First-principles data

According to r²SCAN+rVV10, Au₂HfTe₃ (space group C2/m, No. 12) has an energy separation ΔE to the next valence band of 0.15 eV.
According to r²SCAN+rVV10, La₈Sb₃SnTe₄ (space group R3̄m, No. 166) (remark: metallic, and in good metals electrons carry most of the heat) has a K/G of 1.81, a longitudinal elastic wave velocity (vl) of 3.95 km/s, a vt of 2.23 km/s, a mean sound velocity vm of 2.48 km/s, a Debye temperature TD of 227 K and a minimum lattice thermal conductivity κ_min of 0.44 W/m-K.
According to r2SCAN, O₂Y (space group P1̄, No. 2) has a single-crystal elastic constant C45 of 5.2 GPa, a single-crystal elastic constant C46 of 8.1 GPa and a single-crystal elastic constant C56 of 12.1 GPa.
According to r2SCAN, Co2ZrGe (space group Fm-3m) has an average Bader volume per Co atom of 13.2 Å3, an average Bader volume per Zr atom of 12.5 Å3 and an average Bader volume per Ge atom of 16.1 Å3.
At the r2SCAN level, FeNi₉V₂ (space group P4/mmm, No. 123) shows a C_abs/V of a small sphere in water (400–700 nm) of 8.3 μm²/μm³ and a C_abs/V of a small sphere in water (700–1350 nm) of 2.3 μm²/μm³.
According to r2SCAN, Mg₅Sc₂Y (space group I4/mmm, No. 139) has a net magnetization of 0.040 T and a spin polarization at the Fermi level of 29 %.
At the r2SCAN level, LaO₁₂Tc₃ (space group R3c, No. 161) shows a DOS effective mass md* of the conduction band of 6.2 m_0, an effective density of states in the conduction band at 300 K of 3.9e+20 per cm³, an E_CB2 − E_CB1 of 0.00 eV, a mh of 24 m_0, a mdh* of 22 m_0 and an effective DOS Nv (T = 300 K) of 2.5e+21 per cm³.
According to r²SCAN shifted to the HSE06 gap, Na3BN2 (space group P21/c) has a static index of refraction (electronic only) of 1.77, a clamped-ion dielectric permittivity ε(∞) of 3.12, a refractive index at 589 nm of 1.81, a birefringence in the long-wavelength limit of 0.157, a birefringence (λ = 589 nm) of 0.169 and a reciprocal dispersive power of 24.
At the r²SCAN+rVV10 level, BiIO₂Zn (space group P2₁/m, No. 11) shows a computed bandgap of 2.93 eV.
At the r²SCAN+rVV10 level, C₁₅H₁₈Cl₂O₃ (space group P1̄, No. 2) shows a Cl 3p PDOS per atom integrated over occupied states of 5.1 and a band center ε_3p − E_VBM of occupied Cl states of -2.63 eV.
At the r2SCAN level, CuScZn (space group P6̄m2, No. 187) shows a DOS(EF) of 0.57 per eV per atom.
According to r²SCAN+rVV10, Rb3PrEr2S6 (space group C2/m) has an average Bader charge of Rb of 0.80 e, an average Bader charge of Pr of 1.97 e, an average Bader charge of Er of 1.98 e and an average Bader charge of S of -1.39 e.
According to HSE06, AsHfNaO₅ (space group C2/c, No. 15) has a computed smallest valence-to-conduction band separation at the same k-point of 5.01 eV, a bandgap calculated with spin–orbit coupling (SOC) of 5.01 eV and a computed smallest same-k valence-to-conduction gap with SOC of 5.01 eV.
According to r2SCAN, In₃MnNa₃S₈ (space group R3̄m, No. 166) has a net magnetization of 0.00 μB/atom.
According to r2SCAN, NaC₃O₃N₃H₃Cl (space group P6₃/mmc, No. 194) has a linear pressure coefficient of Eg of -3.2 meV/GPa, a computed band-gap deformation potential dE_g/d ln V of 0.09 eV, a computed direct-gap volume deformation potential aV of -0.11 eV and a bulk modulus of 27.1 GPa.
At the r2SCAN level, In₃Sr₃Zn₈ (space group Immm, No. 71) shows an average Bader volume per Sr atom of 19.2 Å3, an average Bader volume per Zn atom of 21.0 Å3 and an average Bader volume per In atom of 27.2 Å3.
At the r2SCAN level, BiCm₃O₇ (space group Cmcm, No. 63) shows a Bi 6s PDOS per atom integrated over occupied states of 1.0, a band center ε_6s − E_VBM of occupied Bi states of -9.85 eV, a Bi 6p PDOS per atom integrated over occupied states of 1.1, a band center ε_6p − E_VBM of occupied Bi states of -5.23 eV, a Cm 6d PDOS per atom integrated over occupied states of 1.1 and a centroid of the occupied Cm 6d PDOS (VBM set to zero) of -3.37 eV.
At the HSE06 level, InS₆Sb₃ (space group P2₁/m, No. 11) shows a computed smallest valence-to-conduction band separation at the same k-point of 1.92 eV, a bandgap calculated with spin–orbit coupling (SOC) of 1.73 eV and a computed smallest same-k valence-to-conduction gap with SOC of 1.88 eV.
According to r²SCAN+rVV10, CH₆Br₃MnP (space group P1, No. 1) has a volume of 16.2 Å^3/atom.
According to r2SCAN, MnPt₉Zn₂ (space group P4/mmm, No. 123) (remark: metallic, and in good metals electrons carry most of the heat) has a K/G of 2.90, a longitudinal elastic wave velocity (vl) of 4.33 km/s, a vt of 2.10 km/s, a mean sound velocity vm of 2.36 km/s, a Debye temperature TD of 286 K and a minimum lattice thermal conductivity κ_min of 0.79 W/m-K.
According to r²SCAN shifted to the HSE06 gap, AlIO₆Sr (space group P3̄1c, No. 163) has an ordinary-ray index of refraction at a wavelength of 589 nm of 1.79 and a refractive index nc at 589 nm of 1.75.
At the r2SCAN level, Al₁₀MgRu₂ (space group Cmcm, No. 63) shows a C_abs/V of a small sphere in water (400–700 nm) of 8.9 μm²/μm³ and a C_abs/V of a small sphere in water (700–1350 nm) of 3.9 μm²/μm³.
At the r2SCAN level, BaCu₂EuF₂Te₂ (space group P4mm, No. 99) shows an electron effective mass m* of 0.37 m_0.
At the r2SCAN level, CoSnS (space group P21/c) shows a principal EFG component Vzz at the Co site of -4.98 ×10²¹ V/m², a quadrupole asymmetry parameter for cobalt of 0.29, a Co NQCC (absolute value) of 50.6 MHz, a highest ν_NQR(Co) of 10.7 MHz, a principal EFG component Vzz at the Sn site of 19.5 ×10²¹ V/m² and a quadrupole asymmetry parameter for tin of 0.64.
At the r2SCAN level, V5CrRu4 (space group P4/mmm) shows a net magnetization of 0.21 T and a spin polarization at the Fermi level of 70 %.
According to r2SCAN, barium americate (space group C2/c, No. 15) has an average Bader charge of Ba of 1.57 e, an average Bader charge of Am of 2.27 e and an average Bader charge of O of -1.28 e.
According to r2SCAN, Ni₂P₃Sr₃ (space group Cmcm, No. 63) has an average Bader charge of Sr of 1.36 e, an average Bader charge of Ni of -0.28 e and an average Bader charge of P of -1.17 e.
At the r2SCAN level, barium bismuthate (space group Imma, No. 74) shows a principal EFG component Vzz at the Ba site of -5.75 ×10²¹ V/m², a quadrupole asymmetry parameter for barium of 0.58, a Ba NQCC (absolute value) of 32.8 MHz, a highest ν_NQR(Ba) of 17.3 MHz, a principal EFG component Vzz at the Bi site of -1.62 ×10²¹ V/m² and a quadrupole asymmetry parameter for bismuth of 0.02.
According to r2SCAN, Sm3Co4Sn13 (space group Pm-3n) has a DOS at the Fermi level (SOC included) of 0.36 per eV per atom.
According to r2SCAN, AgPd₂Sc₂ (space group P4/mbm, No. 127) has an unscreened Drude ħω_p of 4.09 eV, a smallest principal value of unscreened ħω_p of 3.93 eV, a position of the lowest plasmon resonance of 10.38 eV, a quasi-static Q_LSPR (−ε1/ε2) at 633 nm of 0.34, a solar absorptance at zero transmittance of 40 % and a luminous transmittance of a 10 nm thick film of 39 %.
At the HSE06 level, NiGaCrO4 (space group Imma) shows a largest absolute integrated magnetization in any Cr atomic sphere of 2.46 μB and a largest absolute integrated magnetization in any Ni atomic sphere of 1.70 μB.
At the r2SCAN level, CuF₄Sr (space group I4/mcm, No. 140) shows a principal EFG component Vzz at the Sr site of 3.07 ×10²¹ V/m², a quadrupole asymmetry parameter for strontium of 0.00, a Sr NQCC (absolute value) of 22.7 MHz, a highest ν_NQR(Sr) of 3.78 MHz, a principal EFG component Vzz at the Cu site of -12.9 ×10²¹ V/m² and a quadrupole asymmetry parameter for copper of 0.04.